First-principles data

| Formula | Symmetry | Case | Method | Result |
|---|---|---|---|---|
| BiAl2S4 | P4/nnc | (101) surface, ending in half a plane of S over half a plane of Al, half a plane of S, S, Al, S and Bi | r2SCAN meta-GGA | filled surface-state level above Ev 0.19 eV; depth of empty surface states below the conduction band minimum 0.32 eV; scalar surface stress ½ Tr f (positive if tensile) -0.1 N/m |
| 10H-carborundum | P3m1 | phosphorus incorporated on the carbon sublattice, 1a site at x = 0, y = 0, z = 0.68, growth conditions giving the lowest defect formation energy | r2SCAN with HSE06 band edges | defect formation energy of the +1 charge state for EF at the valence band edge 0.05 eV; defect formation energy of the 0 charge state for EF at the valence band edge 2.89 eV |
| (100) cubic zirconium(IV) pyrophosphate surface | Pa-3 | O-terminated, with P beneath | r2SCAN meta-GGA | filled surface-state level above Ev 1.36 eV; scalar surface stress ½ Tr f (positive if tensile) 2.7 N/m |
| trigonal Pb2(BO3)Br | P321 | hydrogen interstitial | HSE06 hybrid DFT | (+/-) defect level above the top of the valence band 2.85 eV; (+/-) defect level below the bottom of the conduction band 1.44 eV |